First-principles data

Q: What does DFT-PBEsol give for Co3S2Sn2 (R-3m) (-2% (11-20) biaxial strain)?
A: The strain normal to the (11-20) plane is 1.766 %.

Task: estimate the DFT-r2SCAN result for Ag2Sr (Imma) (biaxially strained by +3% in the (001) plane, cell otherwise fixed).
Answer: density of states within about 0.2 eV of the Fermi level 0.370 states/eV per atom

Task: estimate the GW (G0W0 from LDA) result for InP (+2% (001) biaxial strain).
Answer: theoretical band gap 1.04 eV
In the lab, unstrained InP (sphalerite, F-43m) shows a band gap of 1.35 eV (at Γ).

Q: What does DFT-HSE06 give for Ge2S2Sc2Te3 (Cm)?
A: The theoretical smallest direct gap is 1.310 eV.

Q: What does DFT (LDA) give for Al2O6SrTi (I-42m)?
A: The electron effective mass is 1.26 electron masses.

Task: estimate the DFT-PBEsol result for LiMg7 (P-6m2) (-1.5% (0001) biaxial strain).
Answer: strain normal to the (0001) plane 0.781 %

Task: estimate the MACE-MPA-0 (machine-learned potential) result for SiGe3 (P3m1) (+0.75% biaxial strain in the (0001) plane).
Answer: energy relative to the unstrained cell 1.338 meV/atom and mean in-plane stress, positive in tension 1.246 GPa

Q: What does DFT-PBEsol give for I3PbTl (Pm-3m) (under 2 GPa)?
A: The electron effective mass is 0.13 electron masses.